Simulation summary

monolayer MoS$_{2}$ with 11.5 × 10¹⁴ cm⁻² of adsorbed chlorine, reaction Cl(g) → Cl(surface), surface area of 1.40 nm² per cell | rev-vdW-DF2//r²SCAN+rVV10 (remark: not checked against measurements; a rebuilt layer, which a real surface needn't reach) | average ΔE of reaction over the coverage range from zero to the present coverage: -1.41 eV